Formula & System & Method & Remark & Incorporation energy (negative if favorable) [eV] \\
\hline
bare InN(10$\bar{1}$0) & reaction Sc (adatom) + In (top layer) → Sc (top layer) + In (adatom) (incorporation of an adatom), 1.61 nm² cell & rev-vdW-DF2//r²SCAN+rVV10 & not checked against measurements & -1.71 \\
adsorbate-free Si(001)-(2×1) & reaction Sn (adatom) + Si (top layer) → Sn (top layer) + Si (adatom) (incorporation of an adatom), 2.36 nm² cell & HSE06-D3(BJ)//r²SCAN+rVV10 & not checked against measurements & 0.22 \\
bare Si(001)-(2×1) surface, biaxial strain +3.0% & reaction In (adatom) + Si (top layer) → In (top layer) + Si (adatom) (incorporation of an adatom), 2.51 nm² cell & RPBE//r²SCAN+rVV10 & not checked against measurements; a bare dimer is flat rather than buckled in some state; its electronic state is in doubt; on this stretched face a flat dimer may be lower & 0.66 \\
bare Si(001)-(2×1) surface, biaxial strain +3.0% & reaction P (adatom) + Si (top layer) → P (top layer) + Si (adatom) (incorporation of an adatom), 2.51 nm² cell & HSE06-D3(BJ)//r²SCAN+rVV10 & not checked against measurements; a bare dimer is flat rather than buckled in some state; its electronic state is in doubt; on this stretched face a flat dimer may be lower & -0.26 \\